Computed values

We ran ωB97X-D3(BJ) on gaseous Pt(OAc)2⁺ (doublet, cation of: bis(acetato)platinum) and found that its shortest central atom–ligand distance d(Pt–O) is 1.956 Å, its center-to-ligand d<sub>max</sub>(Pt–O) is 2.014 Å, its smallest angle between two Pt–O bonds at the same Pt atom is 65 degrees and its widest angle at platinum between two Pt–O bonds is 180 degrees.